{"compound": "orthorhombic AuLi3S2", "space_group": "Ibam, no. 72", "system": "(010) face, d_slab = 11.2 Å", "method": "DFT-PBE", "remark": "doubtful: it includes the strain energy of another functional's geometry", "surface energy [J/m²]": 0.49}
{"compound": "hexagonal Ca4Sb2Se", "space_group": "P-6m2, no. 187", "system": "(11-20) face, d_slab = 7.4 Å", "method": "DFT-PBE", "remark": "doubtful: it includes the strain energy of another functional's geometry", "surface energy [J/m²]": 0.60}
{"compound": "AlB2-type MgB2", "space_group": "P6/mmm", "system": "(11-20) surface, 9.1 Å film", "method": "SevenNet-0 (machine-learned potential)", "surface energy [J/m²]": 2.22}
{"compound": "cubic zinc(II) oxide", "space_group": "F-43m, no. 216", "system": "(110) face, d_slab = 8.2 Å", "method": "RPBE", "remark": "doubtful: it includes the strain energy of another functional's geometry", "surface energy [J/m²]": 0.73}
{"compound": "WC-type niobium mononitride", "space_group": "P-6m2, no. 187", "system": "(11-20) face, d_slab = 5.9 Å", "method": "DFT-PBE", "surface energy [J/m²]": 2.80}
{"compound": "wurtzite gallium(III) phosphide", "space_group": "P63mc, no. 186", "system": "(10-10) face, d_slab = 6.6 Å", "method": "DFT-r2SCAN", "surface energy [J/m²]": 0.76, "experimental value": "GaP (zinc-blende, F-43m): surface energy 1.9 J/m² ((110) face)"}
{"compound": "Mo3TlTe3", "space_group": "P63/m", "system": "(0001) surface, 9.1 Å film", "method": "DFT-PBEsol", "surface energy [J/m²]": 0.91}
{"compound": "trigonal Al3In3P3Sb2As", "space_group": "P31m, no. 157", "system": "(10-10) face, d_slab = 18.9 Å", "method": "DFT-PBE", "surface energy [J/m²]": 0.19}